First-principles data

Task: estimate the r2SCAN result for Sr3MgAl8 (R3m).
Answer: N(E_F) 0.48 per eV per atom